Task: estimate the PET-MAD-S 1.6 (machine-learned potential) result for orthorhombic ordered GaSb₁.₅P₁.₅As (Imm2).
Answer: lowest optical-branch frequency at the BZ center (negative for an imaginary mode) 46.14 cm^-1